DFT results

* Ca2 Ga1 Ir1 N1 (P4/mmm): DFT (PBEsol) density of states within about 0.4 eV of the Fermi energy 0.448 states/eV per atom, Γ-point frequency of the computational cell's topmost phonon branch 904.4 cm⁻¹
* MgY2In (Immm): HSEsol density of states within about 0.4 eV of the Fermi energy 0.515 states/eV per atom
* Ga2 Se1 Y2 (C2/m): MS1 density of states within about 0.4 eV of the Fermi energy 0.237 states/eV per atom
* Fe4 Ga1 Zn1 (P-1): BEEF-vdW density of states within about 0.4 eV of the Fermi energy 0.477 states/eV per atom, spin polarization near the Fermi level -0.41 %, maximum site-projected spin moment 2.318 μB
* As2 Ca3 P1 (P-62m), uniaxially strained by +1.5% along [0001], zero transverse strain: rVV10 density of states within about 0.4 eV of the Fermi energy 0.095 states/eV per atom
* Co1 Fe1 Ga2 (C2/m): r2SCAN+rVV10 (remark: doubtful: it relaxed to a cell whose proportions differ from the given one's by over 8%) density of states within about 0.4 eV of the Fermi energy 0.357 states/eV per atom, spin polarization near the Fermi level -9.38 %, maximum site-projected spin moment 2.138 μB
* Au1 Ca1 Sb1 (F-43m): WC density of states within about 0.4 eV of the Fermi energy 0.105 states/eV per atom
* CaYPt2 (C2): DFT (LDA) density of states within about 0.4 eV of the Fermi energy 0.454 states/eV per atom
* Nb1 S1 Se1 (P3m1): r2SCAN+D3(BJ) density of states within about 0.4 eV of the Fermi energy 0.696 states/eV per atom
* Ta3 Te4 (P6_3/m): DFT (PBEsol) density of states within about 0.4 eV of the Fermi energy 0.387 states/eV per atom, modulus of rigidity (Hill average) 47.41 GPa, Hill Young's modulus EH 116.8 GPa, elastic stiffness constant C11 112.8 GPa, elastic stiffness constant C12 36.19 GPa, elastic stiffness constant C13 54.19 GPa
* Ca3LaFe4C4 (I4mm): HISS density of states within about 0.4 eV of the Fermi energy 0.317 states/eV per atom
* Au2 Ti1 (P2/m): rev-vdW-DF2 density of states within about 0.4 eV of the Fermi energy 0.981 states/eV per atom, spin polarization near the Fermi level 19.25 %, maximum site-projected spin moment 0.947 μB